First-principles data

Q: What does PET-OMAD-S (machine-learned potential) give for HgZn3Se3Te in Imm2?
A: The shear modulus (Hill average) is 22.00 GPa, the Young's modulus (Hill average) is 58.27 GPa, the Poisson's ratio (Hill average) is 0.324, the longitudinal speed of sound in a polycrystal is 3.674 km/s, the transverse speed of sound in a polycrystal is 1.875 km/s and the elastic Debye temperature is 213.2 K.

Task: estimate the MACE-MPA-0 (machine-learned potential) result for Mg2FePN4 in Fmm2.
Answer: shear modulus (Hill average) 69.91 GPa, Young's modulus (Hill average) 182.8 GPa, highest zone-centre vibration of the computed cell 732.4 cm⁻¹, Poisson's ratio (Hill average) 0.308, longitudinal speed of sound in a polycrystal 8.481 km/s and transverse speed of sound in a polycrystal 4.469 km/s

Q: What does WC give for InAl3P4 in Amm2 (-2% biaxial strain in the (100) plane)?
A: The energy relative to the unstrained cell is 8.619 meV/atom and the mean in-plane stress, positive in tension is -3.176 GPa.

Task: estimate the HSE06 hybrid DFT result for MgHf3Pt2 in P4/mmm, No. 123.
Answer: density of states within about 0.2 eV of the Fermi level 0.544 states/eV per atom

Q: What does r2SCAN meta-GGA give for YFeIn5 in P4/mmm, No. 123 (remark: not the ground state)?
A: The reflectance at 589 nm is 60.32 %, the refractive index at 589 nm is 3.472, the extinction coefficient at 589 nm is 3.873, the refractive index at 193 nm is 0.728 and the extinction coefficient at 193 nm is 2.216.

Task: estimate the r2SCAN meta-GGA result for La8Cu2Ag in C2/m, No. 12.
Answer: energy of formation -0.11 eV/atom

Q: What does HSE06 hybrid DFT give for W2Co3Cu in R-3m, No. 166 (on the lattice of Nb2Co3Cu)?
A: The density of states within about 0.2 eV of the Fermi level is 0.398 states/eV per atom, the spin polarisation near the Fermi level is -34.92 % and the largest spin moment on one atom is 2.229 μB.

Q: What does r2SCAN meta-GGA give for SeO2Br2 in P4/mmm, No. 123?
A: The energy of formation is 0.02 eV/atom.

Q: What does PET-MAD-S 1.6 (machine-learned potential) give for ZnBe2S3 in Cc, No. 9?
A: The lowest optical phonon at the zone centre (negative if imaginary) is 100.5 cm⁻¹.

Task: estimate the HSEsol result for Mn2IrRh2PtAl2 in P-4m2.
Answer: density of states within about 0.2 eV of the Fermi level 0.125 states/eV per atom, spin polarisation near the Fermi level 18.02 % and largest spin moment on one atom 4.139 μB

Task: estimate the B1WC result for AgAlS2 in Ama2, No. 40.
Answer: theoretical smallest direct gap 1.302 eV
When AgAlS2 (chalcopyrite, I-42d) is measured, the band gap is 3.13 eV.

Q: What does HSE06+D3(BJ) give for VSn4Te10 in P-3m1, No. 164 (-3% uniaxial strain along [11-20])?
A: The density of states within about 0.4 eV of the Fermi level is 0.368 states/eV per atom, the spin polarisation near the Fermi level is 3.55 %, the largest spin moment on one atom is 2.107 μB, the energy relative to the unstrained cell is -0.134 meV/atom and the uniaxial stress, positive in tension is -0.725 GPa.